Simulation summary

PBEsol predicts that the (110) surface of Ru3PtGeSi3 (space group P4mm) (6.3 Å film) has a vacuum work function of 4.92 eV.
PBEsol predicts that the indium chromium manganese oxide In2CrMnO6 (space group P1) has a max. atomic spin moment ms of 3.414 μ_B.